First-principles data

- Cu3Au-type Mn3Sb (100) surface: DFT-r2SCAN specific surface energy 1.1 J/m^2
- GaO3Ti (11-20) surface [P-31m, no. 162]: DFT-r2SCAN specific surface energy 0.9 J/m^2
- La2O4Sr (111) surface [Cmce, no. 64]: DFT-r2SCAN (remark: perhaps lowered by a distortion) specific surface energy 0.6 J/m^2
- Th4SiBi3 [P2/c], (010) surface: r²SCAN+rVV10 specific surface energy 1.1 J/m^2
- BaSnGe3O9 [P-6c2], (11-21) surface: DFT-r2SCAN (remark: perhaps lowered by a distortion) specific surface energy 1.3 J/m^2
- ordered InSb0.5As0.5 (100) surface [P-4m2, no. 115]: DFT-r2SCAN specific surface energy 0.5 J/m^2
- Hf3NPt (101) surface [Pnma, no. 62]: DFT-r2SCAN specific surface energy 2.2 J/m^2
- Th2Mo2C3 [C2/m], (20-1) surface: DFT-r2SCAN specific surface energy 2.0 J/m^2
- La2MnO6Zn (10-14) surface [R-3, no. 148]: DFT-r2SCAN specific surface energy 1.2 J/m^2
- As2MnTi (20-21) surface [P-3m1, no. 164]: DFT-r2SCAN specific surface energy 1.2 J/m^2
- ordered Ga0.25Al1.75O3 (0001) surface [R-3, no. 148]: DFT-r2SCAN specific surface energy 1.7 J/m^2
- Li2Se3Si (110) surface [Cmc21, no. 36]: DFT-r2SCAN specific surface energy 0.3 J/m^2